formula; space group; system; theory; remark; result
Ru(0001) with one hcp-bound O atom per four top-layer Ru atoms (2×2 periodicity); -; "C atom (in CH3Ga; bonded to 3 H and Ga) of reacted GaMe3 (split into CH3Ga (on Ru) and 2 × CH3 (on Ru)), areal coverage of 0.99 per square nanometer"; RPBE ΔSCF on r2SCAN+rVV10 geometries; "not checked against measurements; other products may be lower"; C 1s XPS chemical shift vs. gas-phase Ga(CH3)3 (C bonded to 3 H and Ga) after adding the surface's pre-adsorption work function -0.78 eV
amorphous SiO2 with 4.1 OH/nm²; -; "reaction O-[C3H9Si]* + MoCl5 → O-MoCl4* + [C3H9Si]Cl at a full inhibitor layer of (dimethylamino)trimethylsilane (bound by SiMe3(NMe2) + H* → SiC3H9* + C2H7N; 2.8 per nm²), less one molecule per cell,, lateral cell area 1.45 nm², under 10 Pa of gas"; transition-state theory on rev-vdW-DF2//r2SCAN+rVV10; "not checked against measurements; an unconfirmed saddle; one patch of a glass that a learned potential made; the slab has a lower form; with estimated vibrations"; "log10 of the site-normalized net reaction rate in s⁻¹ at 250 °C, with competing channels neglected -13.7; log10 of the site-normalized net reaction rate in s⁻¹ at 400 °C, with competing channels neglected -10.8; log10 of the site-normalized net reaction rate in s⁻¹ at 550 °C, with competing channels neglected -8.9"
the reaction TiF4* + AlI2* → AlFI2* + TiF3* on Al-terminated γ-TiAl(110); -; -; harmonic transition-state theory on r2SCAN+rVV10//rev-vdW-DF2; "the same calculation in rev-vdW-DF2 missed its lab check on barriers; the energy of spin polarization is rev-vdW-DF2's; the slab's lower magnetic state isn't used"; log10 kb (s⁻¹ per site, unit coverages) at 300 °C 12.3
TiSi; Pnma; slip by [001] on (010), between atomic planes 1.82 Å apart, axes b < c < a; r2SCAN; "not checked against measurements; this method probably overstates the magnetism"; "γus (normal relaxation only) 2256 mJ/m²; fraction of the full slip at which the generalized stacking fault energy peaks, relaxed only along the normal 0.31; peak restoring shear stress from the GSFE curve, normal-only relaxation 22.75 GPa"